CaLa2FeO6 (space group P-1) by r2SCAN+U → shear modulus 50.6 GPa, Young's modulus 135 GPa, Poisson ratio 0.34, density 6.05 g/cm³, hydrostatic bulk modulus 140 GPa, universal anisotropy index 1.4
Y3Mg3Pd2Zn (space group P-62m) by r2SCAN → shear modulus 21.4 GPa, Young's modulus 58.2 GPa, Poisson ratio 0.36, density 5.21 g/cm³, hydrostatic bulk modulus 68.6 GPa, universal anisotropy index 2.4
Sc3AlC4 (space group Immm) by r2SCAN → shear modulus 136 GPa, Young's modulus 323 GPa, Poisson ratio 0.19, density 3.77 g/cm³, hydrostatic bulk modulus 171 GPa, universal anisotropy index 0.20
Ca5Zn4Ga (space group P4/mmm) by r2SCAN → shear modulus 24.6 GPa, Young's modulus 60.6 GPa, Poisson ratio 0.23, density 3.62 g/cm³, hydrostatic bulk modulus 37.7 GPa, universal anisotropy index 1.2